Computed values

[HISS] substitutional N on the O site in amorphous In-Ga-O (In:Ga = 1:5), O site, d(Ga–O) = 1.84, 1.90, 1.98 Å in the defect-free cell (remark: a learned potential made the glass; not checked against measurements, and a related check on crystals missed; one site in one model; includes a lasting rearrangement of the glass): O-vacancy filling reaction energy vs. ½N2 (q_empty = +2, q_filled = -1, E_F at CBM, favorable below zero) = -0.97 eV
[HSE06 (relaxed in HSE06)] substitutional N on the O site in amorphous Ga-Zn-O (Ga:Zn = 5:1), mean value over the sites (remark: a learned potential made the glass; not checked against measurements, and a related check on crystals missed; the sites that gave a value needn't be typical): O-vacancy filling reaction energy vs. ½N2 (q_empty = +2, q_filled = -1, E_F at CBM, favorable below zero) = -2.16 eV